Calculated properties

When a neutral missing phosphorus atom (VP) (next to 1 Al, 1 Ga and 2 In) in InGaAlP$_{3}$ (Cm) (under +1.6% of biaxial strain in the (100) plane (on the ordered crystal's own axes), 36-atom cell) is calculated with hybrid DFT (HSE06) (remark: doubtful), the theoretical widest gap near the Fermi level is 1.037 eV, the net spin moment of the cell is 0.500 μB and the largest spin moment on one atom is 0.082 μB.
We ran DFT (LDA) on InGaAl2O6 (R3, rhombohedral) and found that its theoretical widest gap near the Fermi level is 2.976 eV and its theoretical gap between filled and empty levels is 2.976 eV.
We ran r²SCAN0 on nitrogen replacing oxygen (NO) (next to 1 Zr) in PZT 50/50 (P4mm) (1 in 24) and found that its theoretical widest gap near the Fermi level is 2.292 eV, its theoretical gap between filled and empty levels is 0.000 eV and its largest spin moment on one atom is 0.649 μB.
When tantala (Pbam) is calculated with HSE06@PBE, the theoretical widest gap near the Fermi level is 4.829 eV and the theoretical gap between filled and empty levels is 4.829 eV. As measured, Ta2O5 (phase not stated) has a band gap of 4.0 eV.